Simulation summary

| Compound | Method | Remark | Workfunction of the detached gate metal [eV] | Unrelaxed work of separation [J/m^2] |
|---|---|---|---|---|
| crystalline Ir3Tc in contact with amorphous Al2O3, with 2 interfacial O atoms per nm² | DFT-r2SCAN | a learned potential made the glass | 5.688 | 1.549 |
| Mn3Ti in contact with amorphous HfO2 | DFT-r2SCAN | a learned potential made the glass | 3.798 | 3.417 |